Simulation summary

InGaZnO4 in a low-density amorphous state at 5.53 g/cm³, O atom (neighbours Ga at 1.78 Å (which has 4 O), In at 1.98 Å (4 O); 3.89 Å from the defect) at an O vacancy (charge +2; the missing O was bonded to 3 In and 1 Zn; nearest metals In at 2.2 Å, In at 2.4 Å, In at 2.8 Å, In at 3.3 Å and Zn at 3.5 Å) / HSE06 ΔSCF on r²SCAN geometries (remark: not checked against measurements; a learned potential made the glass; includes a lasting rearrangement of the glass; without the cell's charged background, about 0.2 eV higher per unit of positive charge) / O 1s core-level binding energy shift relative to the O average in the defect-free film: -0.75 eV